DFT results

[HSEsol] rhombohedral lanthanum aluminum oxide (R-3c), vacancy on the La sublattice (V_La), lowest-energy structure taken separately for each charge (remark: rough, as the host's stress is far from linear; not checked against measurements): pressure coefficient of the transition level's height above the valence band (-1/-2) = 0 meV/GPa, pressure coefficient of the transition level's depth below the conduction band (-1/-2) = -11 meV/GPa